| crystal | space group | functional | remark | result |
|---|---|---|---|---|
| SnCdSr4P2As2 | Pm | optB88-vdW | - | hole effective mass m_h* harmonically averaged over directions 0.291 mₑ |
| HfRb2F4Cl2 | C2/m | PBEsol | doubtful: two programs disagree under PBEsol | hole effective mass m_h* harmonically averaged over directions 4.625 mₑ |
| CaPdO3 | C2/m | PBEsol | doubtful | hole effective mass m_h* harmonically averaged over directions 1.995 mₑ |
| GaAgTeS | I212121 | MS-PBEl | doubtful | hole effective mass m_h* harmonically averaged over directions 0.233 mₑ |
| cesium vanadium bromide (CsVBr6) | C2/m | HSE06 | doubtful | hole effective mass m_h* harmonically averaged over directions 2.547 mₑ |
| magnesium mercury zinc selenide (Mg2HgZn3Se6) | P3m1 | PBEsol | - | hole effective mass m_h* harmonically averaged over directions 0.239 mₑ; Hill shear modulus 19.39 GPa; Hill-averaged Young's modulus 52.08 GPa; elastic tensor component C11 85.71 GPa; elastic tensor component C12 41.00 GPa |
| sodium gallium aluminum oxide (Na2GaAlO4) | I-4 | PBEsol | doubtful | hole effective mass m_h* harmonically averaged over directions 2.860 mₑ |
| CuSCO3F3 | R-3 | HSE06+D3(BJ) | - | hole effective mass m_h* harmonically averaged over directions 5.193 mₑ; highest Γ-point phonon frequency of the simulation cell 1236 cm⁻¹ |
| Na2LiBN2 | I4/mmm | r2SCAN | doubtful | hole effective mass m_h* harmonically averaged over directions 2.688 mₑ |
| B2CS | I-42d | PBEsol | - | hole effective mass m_h* harmonically averaged over directions 0.334 mₑ; Hill shear modulus 218.3 GPa; Hill-averaged Young's modulus 493.2 GPa; elastic tensor component C11 460.9 GPa; elastic tensor component C12 83.66 GPa |
| IBr3Cl4 | Pm | HSE06+D3(BJ) | doubtful | hole effective mass m_h* harmonically averaged over directions 0.937 mₑ |
| LaIn2SbTe6 | Pm | r2SCAN+rVV10 | - | hole effective mass m_h* harmonically averaged over directions 0.543 mₑ |
| barium beryllium phosphide (BaBe2P2) | I4/mmm | SCAN | - | hole effective mass m_h* harmonically averaged over directions 0.222 mₑ |
| HgNa2SiS2Se2 | Fmm2 | mTASK | doubtful | hole effective mass m_h* harmonically averaged over directions 1.270 mₑ |
| BaSrPb2O6 | Imm2 | LDA | doubtful | hole effective mass m_h* harmonically averaged over directions 0.836 mₑ |
| barium lithium selenide (BaLi2Se2) | I4/mmm | MVS | - | hole effective mass m_h* harmonically averaged over directions 0.704 mₑ |
| Y3Se2SF3 | R32 | LDA | - | hole effective mass m_h* harmonically averaged over directions 0.464 mₑ; YSeF–YSF mixing energy (P-6m2 endmembers as reference) 6.407 meV atom⁻¹ |
| AuPN2 | I-42d | PBEsol | doubtful | hole effective mass m_h* harmonically averaged over directions 1.300 mₑ |
| magnesium cadmium zinc selenide (MgCd2ZnSe4) | P-42m | r2SCAN | - | hole effective mass m_h* harmonically averaged over directions 0.338 mₑ |
| Al4AsP3 | P3m1 | PBEsol | - | hole effective mass m_h* harmonically averaged over directions 0.363 mₑ; Hill shear modulus 42.43 GPa; Hill-averaged Young's modulus 108.8 GPa; elastic tensor component C11 145.9 GPa; elastic tensor component C12 58.30 GPa |
| SiTeS4 | P2/m | MVS | - | hole effective mass m_h* harmonically averaged over directions 0.349 mₑ |
| Be2Li3NaTe2S2 | Cm | PBEsol | doubtful | hole effective mass m_h* harmonically averaged over directions 0.691 mₑ |
| MgCdZn4Te6 | P3m1 | PBEsol | - | hole effective mass m_h* harmonically averaged over directions 0.266 mₑ; Hill shear modulus 18.87 GPa; Hill-averaged Young's modulus 49.73 GPa; elastic tensor component C11 74.22 GPa; elastic tensor component C12 31.57 GPa |
| K2TeO4 | I-42m | LDA | doubtful | hole effective mass m_h* harmonically averaged over directions 8.451 mₑ |
| cadmium mercury zinc selenide (CdHg2Zn2Se5) | R3m | r2SCAN+D4 | - | hole effective mass m_h* harmonically averaged over directions 0.113 mₑ |
| NaKI2Cl4 | P-1 | r2SCAN+D4 | doubtful | hole effective mass m_h* harmonically averaged over directions 1.952 mₑ |
| Be4SO7 | F-43m | LDA | doubtful | hole effective mass m_h* harmonically averaged over directions 1.371 mₑ |
| RuNO2F6 | Cmmm | optPBE-vdW | doubtful | hole effective mass m_h* harmonically averaged over directions 6.067 mₑ |
| lithium magnesium mercury antimonide (LiMgHgSb) | F-43m | PBEsol | doubtful: the gap is so narrow that the bands may be inverted | hole effective mass m_h* harmonically averaged over directions 0.074 mₑ |
| VNO5 | P4/nmm | r2SCAN | - | hole effective mass m_h* harmonically averaged over directions 2.177 mₑ |
| Sb2S2Se | R-3m | mBJ | doubtful | hole effective mass m_h* harmonically averaged over directions 0.605 mₑ |
| Al3BP3As | Pmm2 | WC | doubtful | hole effective mass m_h* harmonically averaged over directions 0.470 mₑ |